Cu adatom at a close-packed step on Cu(100) with Mn at alternate step-edge sites / transition-state theory on RPBE with PBEsol's prefactor (remark: the same calculation in r2SCAN+rVV10 missed its lab check on barriers; the added element's arrangement is assumed) / rate per path of hopping on the terrace (25 °C) 6400 s⁻¹ / rate per path of hopping on the terrace (100 °C) 370000 s⁻¹ / rate per path of hopping on the terrace (250 °C) 3.8e+07 s⁻¹ / rate per path of hopping on the terrace (400 °C) 4.9e+08 s⁻¹
Sb/Mo(110), single adatom at a close-packed step / transition-state theory on RPBE with r2SCAN+rVV10's prefactor (remark: the same calculation in r2SCAN+rVV10 missed its lab check on barriers) / rate per path of hopping on the terrace (25 °C) 850 s⁻¹ / rate per path of hopping on the terrace (100 °C) 64000 s⁻¹ / rate per path of hopping on the terrace (250 °C) 8.9e+06 s⁻¹ / rate per path of hopping on the terrace (400 °C) 1.4e+08 s⁻¹